First-principles data

HfTaCrN₃ (Imm2, no. 44), (010) face, 8.7 Å film / AM05 / magnetic moment: 0.3 μB/atom
BaSrCuWO₆ (I4̄, no. 82) / vdW-DF-cx (remark: doubtful: it relaxed to a cell whose proportions differ from the given one's by over 8%) / magnetic moment: 0.0 μB/atom
Fe₃CoPdNi (Amm2, no. 38) / DFT-PBEsol / magnetic moment: 1.7 μB/atom
Mn₅Pt₃Ni₄ (Pm, no. 6) / DFT (LDA) (remark: not the ground state; doubtful) / magnetic moment: 0.8 μB/atom
RuCoNi (P3m1, no. 156), (112̄0) face, 3.8 Å film / vdW-DF-cx / magnetic moment: 0.8 μB/atom
C14 Laves phase TiFe₂, (101̄0) face, 7.9 Å film / DFT (LDA) / magnetic moment: 0.6 μB/atom
Ag₂Cr₃Se₆Te (P6̄2m, no. 189) / DFT-r2SCAN / magnetic moment: 0.6 μB/atom
Co (Fm3̄m, no. 225) / DFT (LDA) / magnetic moment: 1.7 μB/atom; vs measured: saturation moment per atom = 1.7 μB (fcc, approximate value)
Ni / DFT (LDA) / magnetic moment: 0.6 μB/atom; vs measured: saturation moment per atom = 0.62 μB (fcc)
FeNiB (Fmmm, no. 69), (110) face, 3.6 Å film / DFT-r2SCAN / magnetic moment: 0.9 μB/atom
VFeBr₆ (R3, no. 146), 2D form, 2 layers / rev-vdW-DF2 (remark: not the ground state) / magnetic moment: 0.8 μB/atom
NiCuO₄ (Imma, no. 74), (110) face, 7.9 Å film / DFT-PBE / magnetic moment: 0.1 μB/atom